Calculated properties

We ran PBEsol on Hf1 Si1 Ti1 [P4/nmm, No. 129] (remark: without LO-TO splitting) and found that its highest-frequency Γ mode without LO–TO splitting is 366 cm^-1.